Calculated properties

When a (100)-oriented SrPt2CuGa surface (space group I-4m2) (4.2 Å film) is calculated with HISS, the work function Φ is 3.91 eV.
When a (10-10)-oriented hexagonal Ti3Sn surface (15.2 Å film) is calculated with DFT-HSE06, the work function Φ is 4.36 eV.
When a (010)-oriented MgZn4Se4Te surface (space group Cm) (4.1 Å film) is calculated with PET-OMAD-S (machine-learned potential), the surface energy σ is 0.32 J m-2.
When a (11-20)-oriented Ba2PdSe surface (space group R-3m) (9.1 Å film) is calculated with DFT-HSE06, the calculated bandgap is 1.05 eV.
We ran vdW-DF-cx on a (100)-oriented Ru3CoAl4 surface (space group I4/mmm) (6.2 Å film) (remark: doubtful: it includes the strain energy of another functional's geometry) and found that its surface energy σ is 2.79 J m-2.
When Al substituting for Ge in Ta2V2GeSi (space group P4mm) (1 in 4) is calculated with DFT-r2SCAN, the mean density of states in a window of roughly ±0.4 eV centred on E_F is 0.482 states/eV per atom.
When a neutral In-on-Ga antisite (site 3 of 3) in In4Ga3AlSb8 (space group Cm) (32-atom cell, from the pure elements) is calculated with DFT-HSE06 (remark: doubtful: it includes the strain energy of another functional's geometry), the energy of formation is -0.03 eV.
When Y2Fe2In (space group P2/m) is calculated with DFT-HSE06, the mean density of states in a window of roughly ±0.4 eV centred on E_F is 0.513 states/eV per atom.
We ran DFT (LDA) on a neutral Co antisite on the C site in La2CoCuC (space group P4/mmm) (30-atom cell, from the pure elements) (remark: doubtful: it includes the strain energy of another functional's geometry) and found that its energy of formation is 2.13 eV.
We ran DFT-r2SCAN on a neutral vacant Mo site (site 3 of 4) in TiMo7 (space group P4/mmm) (32-atom cell) and found that its mean density of states in a window of roughly ±0.4 eV centred on E_F is 0.680 states/eV per atom.
We ran MACE-MPA-0 (machine-learned potential) on a neutral Hf antisite on the Rh site in HfRhP (space group P31m) (27-atom cell, from the pure elements) and found that its energy of formation is 1.18 eV.
When VSn2Se6 (space group R-3) is calculated with HSE12s (remark: not the ground state; doubtful), the calculated bandgap is 0.00 eV.